Calculated properties

## SrScIr₄ in F4̄3m
PBEsol+U results
DOS within ~0.2 eV of EF: 0.914 states/eV per atom

## Al₂Co in P4/mmm
HISS results
DOS within ~0.4 eV of EF: 0.237 states/eV per atom
largest normal-mode wavenumber at the simulation cell's Brillouin-zone center: 429.8 cm^-1